Calculated properties

rev-vdW-DF2//r²SCAN+rVV10 gives the removal of one surface atom as HfF4(g) on structurally rearranged fluorine-bearing amorphous HfO2 that has adsorbed 0.8 HF molecules per square nanometer (1.20 nm² slab cell) (remark: not checked against measurements; an upper bound; one patch of a glass that a learned potential made) an energy required for removal at the least strongly held site found, any ligands being taken from the surface of 4.00 eV.
RPBE//r²SCAN+rVV10 gives the removal of one surface atom as SiBr2(g) on Si(110), with one H on each top Si atom, after replacing 9.6 H per nm² by Br (1.25 nm² cell) (remark: not checked against measurements; a rebuilt layer, which a real surface needn't reach; an upper bound) an energy required for removal at the least strongly held site found, any ligands being taken from the surface of 2.11 eV.
rev-vdW-DF2//r²SCAN+rVV10 gives the removal of one surface atom as AlF(g) on F-covered Al(100) at a coverage of 6.3 F atoms/nm², starting from the clean surface (1.27 nm² slab cell) (remark: not checked against measurements; a rebuilt layer, which a real surface needn't reach; an upper bound) an energy required for removal at the least strongly held site found, any ligands being taken from the surface of 2.42 eV.
RPBE//r²SCAN+rVV10 gives the removal of one surface atom as Ir(g) on I-covered Ir(111) at a coverage of 5.2 I atoms/nm², starting from the clean surface (0.76 nm² slab cell) (remark: not checked against measurements; an upper bound) an energy required for removal at the least strongly held site found, any ligands being taken from the surface of 7.09 eV.
r²SCAN+rVV10 predicts that the removal of one surface atom as H2O(g) on initially clean α-Al2O3(0001) surface after adsorption of 5.1 HBr molecules per nm² (1.37 nm² slab cell) (remark: not checked against measurements; an upper bound) has an energy required for removal at the least strongly held site found, any ligands being taken from the surface of 2.73 eV.
rev-vdW-DF2//r²SCAN+rVV10 predicts that the removal of one surface atom as Mo(g) on initially bare Mo(110), after adsorbing 4.8 S per nm² (0.84 nm² cell) (remark: not checked against measurements; an upper bound) has an energy required for removal at the least strongly held site found, any ligands being taken from the surface of 7.85 eV.
rev-vdW-DF2//r²SCAN+rVV10 gives the removal of one surface atom as WCl4(g) on Cl-covered W(110) at a coverage of 14.2 Cl atoms/nm², starting from the clean surface (0.85 nm² slab cell) (remark: not checked against measurements; a rebuilt layer, which a real surface needn't reach; an upper bound) an energy required for removal at the least strongly held site found, any ligands being taken from the surface of 1.06 eV.
r²SCAN+rVV10 gives the removal of one surface atom as RuI4(g) on initially bare RuAl(110), after adsorbing 12.0 I per nm² (1.00 nm² cell) (remark: not checked against measurements; a rebuilt layer, which a real surface needn't reach; an upper bound; r2SCAN+rVV10's magnetism here may be an artefact) an energy required for removal at the least strongly held site found, any ligands being taken from the surface of 3.20 eV.